First-principles data

compound & symmetry & case & theory & remark & result \\
\hline
Ta₂Cr & I4/mmm & - & SevenNet-0 (machine-learned potential) & doubtful: it relaxed to a cell whose proportions differ from the given one's by over 8% & bulk modulus K 210 GPa \\
Ca₂PbCl₆ & P3̄1m & (0001) plane strained biaxially by +1.5% & PET-OMAD-S+D3(BJ) (machine-learned potential) & - & cell volume per atom 27.1 Å³ per atom \\
NiCo₂HfO₆ & R3 & (0001) plane strained biaxially by +2.4% & PBEsol & - & ⟨σ_∥⟩ (tension positive) 7.082 GPa \\
Ti₅ZnTl₂ & I4/mmm & - & r2SCAN & - & cell volume per atom 18.0 Å³ per atom \\